Within r2SCAN+rVV10, the Ti-V-Ga compound TiVGa6 (P4/mmm, no. 123) (remark: the magnetic order is undecided) is found to have a largest atom-resolved magnetic moment of 0.16 μB, a saturation magnetisation μ_0M_s of 0.01 T, a modulus of the electron spin polarization P(EF) of 1 % and a lowest energy among non-FM spin configurations, referenced to FM of -1 meV per magnetic atom.
A P atom occupying a S lattice site in KCuBeTiSe3S (Ama2, no. 40) was studied in the study of a defect (r2SCAN, along one configuration coordinate), where its acceptor-related photoluminescence bandwidth (room temperature) equals 0.30 eV and its HR factor of the defect equals 8.0.
Within DFT (r2SCAN), the (311) facet of Y-Pd compound YPd2 (Fd-3m, no. 227) is found to have an E_vac − EF of 3.71 eV.
Mg3ZnO4 (magnesium zinc oxide) (Pmmm, no. 47) was studied in DFT (r2SCAN), where its ΔEf equals -2.62 eV per atom.
Zn4Se3S (R3m, no. 160) was studied in hybrid DFT (HSE06), where its theoretical smallest direct band-gap energy Eg,dir equals 2.48 eV.
NaTi2O3 (P-3m1) was studied in DFT (r2SCAN), where its ΔEf equals -2.67 eV per atom.
the Ni-Ru-Al compound NiRu3Al4 (P4/mmm, no. 123) was studied in DFT (r2SCAN), where its ΔEf equals -0.74 eV per atom.
Ca3PbCdS5 (calcium lead cadmium sulfide) (Cm, no. 8) was studied in r2SCAN, without spin-orbit coupling, at 300 K, where its electron DOS mass equals 2.44 m_e and its valence-band DOS effective mass equals 2.23 m_e.
Within HSE06, as a correction to r2SCAN+rVV10, a PbCd7Cl12F6(0001) slab (P312, no. 149) is found to have a HSE06 ionisation potential (IP) of 8.94 eV and a depth of the HSE06 conduction band edge below the vacuum level at the most stable surface of 5.80 eV.
A N atom occupying an O lattice site in lead hafnate (P21/c, no. 14) was studied in r2SCAN+rVV10, against HSE06's band edges, where its depth of the donor charge transition level from the CBM equals 2.42 eV, its dopant acceptor ionisation energy from the valence-band edge equals 1.24 eV and its ionisation energy of the defect's deepest level with respect to the closer band edge equals 1.24 eV.
Within a learned potential (on structures that it relaxed and DFT didn't), pyrochlore lanthanum hafnium oxide (ion: H, by: interstitial, directions: 1) is found to have a hydrogen interstitial migration energy along the most favorable pathway (machine-learning potential) of 0.50 eV.
Within DFT (r2SCAN), NaMn3Ti2Ta2O12 (P-1, no. 2) is found to have a ΔEf of -2.74 eV per atom.